Formula; Space group; Functional; Refractive index at 589 nm (E ⊥ c); nc(589 nm)
Cs2KMnF6; I4/mmm, #139; r2SCAN+U shifted to the HSE06 gap; 1.54; 1.49